DFT results

| formula | symmetry | system | functional | result | experimental value |
|---|---|---|---|---|---|
| rhombohedral ordered Ta₀.₈₇₅Nb₀.₁₂₅C | R3̄m | - | HSE06 | D(E) averaged from about 0.4 eV below to about 0.4 eV above E_F 0.270 states/eV per atom | - |
| Mg3Sc4Rh | P4/mmm | (110) surface, 9.2 Å film | r2SCAN | WF 3.6 eV | - |
| BaZn2Sb2 | P-3m1 | (11-20) surface, 9.1 Å film | PBEsol | electron affinity 2.9 eV | - |
| CaSn2Te3 | - | (001) film, about 13 Å thick ({110} on the underlying cubic axes), with S for the outermost Te | r2SCAN | calculated E_g 0.9 eV | - |
| tetragonal ordered CdSe₀.₇₅Te₀.₂₅ | P4̄m2 | Te_Se× defect (site 2 of 2), 32 atoms/cell | vdW-DF3-opt1 | calculated largest gap near E_F 0.276 eV; calculated ε(lowest unoccupied) − ε(highest occupied) 0.276 eV | - |
| In6Ga2As5Sb3 | Pm | Ge substituting for Sb (next to 1 Ga and 3 In), 1 in 6 | r2SCAN+SOC | calculated ε(lowest unoccupied) − ε(highest occupied) 0.000 eV | - |
| hexagonal NiSe | P6₃/m | - | r2SCAN+rVV10 | heat of formation -0.2 eV/atom | NiSe (phase not stated): formation enthalpy -14.1 kcal/mol (298 K) |
| tetragonal PdRhLaSbAs (100) | P4/nmm | 17.9 Å thin film | TASK | D(E) averaged from about 0.2 eV below to about 0.2 eV above E_F 0.460 states/eV per atom | - |